Simulation summary

r²SCAN run on Sc3Pd4Zn4 [#71] finished: imaginary part of the interband dielectric function at 0.5 eV = 114, imaginary part of the interband dielectric function at 0.75 eV = 79, imaginary part of the interband dielectric function at 1 eV = 48, imaginary part of the interband dielectric function at 1.25 eV = 32, imaginary part of the interband dielectric function at 1.5 eV = 24, imaginary part of the interband dielectric function at 2 eV = 16
r²SCAN+rVV10 shifted to the HSE06 gap run on AgAu3S2 [#166] finished: n∞ = 2.82, optical permittivity ε_opt = 7.93, index of refraction at 589 nm = 3.18, Δn(λ → ∞) = 0.236, Δn at 589 nm = 0.383, threshold energy for direct absorption of 1 per micrometer = 2.37 eV
r²SCAN+rVV10 run on SrPt2Bi2 [P4/nmm] finished: reflection dip wavelength λ_dip = 470 nm, reflectivity at the bottom of the spectral dip = 37 %
r²SCAN run on Ca5Au2Zn [#140] finished: ΔEf = -0.55 eV per atom
r²SCAN run on HfZrCo2 [P4/mmm] finished: ρλ figure of merit along the worst transport axis = 13.8 ×10⁻¹⁶ Ω m², spin polarisation of the current = 51 %
r²SCAN+SOC run on C6H7ClN2O2 [#2] finished: SOC-induced valence-band spin splitting = 0.00 meV, linear-in-k valence-band spin-splitting parameter = 0.00 eV Å, conduction band spin-splitting energy = 0.00 meV, conduction-band spin-splitting constant α = 0.00 eV Å
r²SCAN run on MgPt6Ge [#123] finished: plasma frequency = 4.33 eV, vF,rms = 4.08 ×10⁵ m/s, product of electrical resistivity ρ and carrier mean free path λ = 11.3 ×10⁻¹⁶ Ω m², ħω_p,min = 4.30 eV, ωp,max = 4.40 eV, product of bulk resistivity and mean free path (ρ0λ) along the optimal axis = 10.9 ×10⁻¹⁶ Ω m²
r²SCAN run on Cu5Sb2 [#72] finished: copper 3d occupation number per atom = 9.8, barycentre of the filled part of the Cu 3d band referenced to the Fermi energy = -3.49 eV, antimony 5s occupation number per atom = 1.7, barycentre of the filled part of the Sb 5s band referenced to the Fermi energy = -10.02 eV, antimony 5p occupation number per atom = 3.9, barycentre of the filled part of the Sb 5p band referenced to the Fermi energy = -4.26 eV
r²SCAN+SOC run on Na3GaCr2O6 [#12] finished: magnetic anisotropy constant K = 0.23 MJ/m³, magnetic anisotropy energy (MAE) = 0.087 meV per magnetic atom
r²SCAN run on KHo(CO3)2 [#15] finished: me* (4° from a*) = 0.98 m₀, effective electron mass in the b direction = 1.0 m₀, effective mass mn* for electrons 4° away from the c axis = 2.6 m₀
r²SCAN run on Ca2AgSn2 [#127] finished: Ca 3d partial density of states at the Fermi level per eV per Ca atom = 0.25, Ag 4d partial density of states at the Fermi level per eV per Ag atom = 0.072, Sn 5s partial density of states at the Fermi level per eV per Sn atom = 0.037, Sn 5p partial density of states at the Fermi level per eV per Sn atom = 0.40
r²SCAN run on TiTaGaC [#186] finished: D(EF) with spin-orbit interaction = 0.28 per eV per atom